According to rev-vdW-DF2, the band of the antisymmetric Pt-C stretch of CH3 bonded to Pt (mixed with the skeletal bend at CH bonded to two C and Pt; 3 modes per cell) at the reacting site after the step Pt(MeCp)Me3 → C9H15Pt* + H* (Pt(MeCp)Me3 dissociates at a C-H bond of the ring's methyl) on Ru(0001) surface with a (2×2) overlayer of O in hcp hollows at 0.25 ML coverage (1.0 nm² cell) (remark: the product may have lower forms) has an average length of the stretching bonds of 2.065 Å.
According to r2SCAN+rVV10, the band of the Ru-N stretch of NH bonded to N and Ru (one mode per cell) at the reacting site after the step O-Ru(EtCp)* + N2H4 → O-Ru(NHNH2)* + EtCpH (earlier: Ru(EtCp)(dmpd) binds at O-H and loses dmpd as Hdmpd; dmpd = 2,4-dimethylpentadienyl) on hydroxylated α-cristobalite SiO<sub>2</sub>(101) (single silanols, 4.9 OH/nm²) (1.6 nm² cell) (remark: the product may have lower forms) has an average length of the stretching bonds of 2.006 Å and a bond-parallel Cartesian force constant k<sub>∥</sub> between the two bonded atoms of 11.5 eV/Å².
At the PBEsol level, the band of the O-H stretch of hydrogen-bonded OH bonded to Mo (one mode per cell) at the reacting site after the step O-MoO2Cl* + H2O → O-MoO2(OH)* + HCl (earlier: MoO2Cl2 binds at O-H and loses Cl as HCl) on amorphous InGaZnO4 with 6.9 OH per nm² (1.2 nm² cell) (remark: one small patch, and a learned potential made the glass; the product may have lower forms) shows an average length of the stretching bonds of 1.173 Å.
At the rev-vdW-DF2 level, the band of the Hf-O stretch of OH bonded to two Hf (mixed with the bend of OH bonded to two Hf; one mode per cell) at the reacting site after the step (O)2HfCl2* + H2O → (O)2HfCl(OH)* + HCl (earlier: HfCl4 binds at O-H and loses Cl as HCl, then the grafted group loses Cl as HCl to another O-H) on hydroxylated (-111) surface of monoclinic HfO<sub>2</sub> with 2.3 terminal OH/nm² and 2.3 bridging OH/nm² (1.3 nm² cell) (remark: the product may have lower forms) shows an average length of the stretching bonds of 2.040 Å.